Calculated properties

| Formula | Space group | System | Functional | Remark | Result |
|---|---|---|---|---|---|
| (110) ZrHfN2 surface | P4/mmm, No. 123 | 9.1 Å thick film | DFT-PBE | - | mean nearest-neighbor separation 2.219 Å; slab thickness between the outermost nuclei 7.013 Å; minimum interatomic distance 2.139 Å |
| Sn3CdO4 | Amm2, No. 38 | nanosheet, 1 monolayer | DFT (LDA) | doubtful | E_vac − E_VBM 5.47 eV |